Relaxed structures from a DFT study of Co on In's site in In3AlAs4 (P-43m)

They can include metastable forms and reference structures, such as a clean host or a free molecule. Learned potentials proposed many of the starting structures, and made any amorphous part.

A periodic cell (Al6As24CoIn17, charge +1, net moment 3 μB), relaxed in DD-RSH-CAM with forces of up to 0.12 eV/Å left:
48
Lattice="-5.9727 -5.9727 5.9727 -5.9727 5.9727 5.9727 -5.9727 0 -11.9455" pbc="T T T"
In -8.909 0.016 -8.948
As -7.301 1.48 -7.448
Al -11.931 -5.965 -5.966
In -9.001 -3.002 -5.956
Al -11.929 0.013 -5.978
Al -5.975 0.005 -5.974
In -8.911 2.971 -5.99
As -7.419 -1.42 -4.557
As -10.5 1.442 -4.554
As -10.615 -4.484 -4.489
As -13.26 -1.456 -4.497
As -4.549 1.43 -4.54
Co -11.95 -2.99 -2.986
In -5.989 -2.993 -2.999
In -14.888 -0.032 -2.99
In -9 -0.035 -2.987
In -2.982 0.001 -2.987
In -11.941 2.985 -2.986
In -5.974 2.983 -2.972
As -10.632 -1.457 -1.474
As -16.466 -1.418 -1.413
As -4.553 -1.424 -1.434
As -13.387 1.444 -1.419
As -7.42 1.413 -1.435
As -10.512 4.55 -1.42
In -9 -2.998 -0.032
Al -11.962 0.013 0.007
Al -5.977 -0.005 -0.003
In -8.948 2.976 0.008
As -13.375 -1.415 1.445
As -7.42 -1.434 1.406
As -1.426 -1.424 1.421
As -10.516 1.43 1.432
As -4.534 1.427 1.431
As -7.387 4.542 1.436
In -5.961 -2.989 2.972
In -14.978 0.019 2.97
In -8.957 -0.007 2.986
In -5.947 2.981 3
As -7.386 -4.542 4.542
As -4.54 -1.416 4.533
As -13.381 1.428 4.541
As -7.396 1.429 4.54
As -10.496 -1.429 4.567
In -8.916 -3 5.999
Al -11.942 -0.005 5.979
In -8.965 2.975 5.961
As -10.496 1.414 7.404
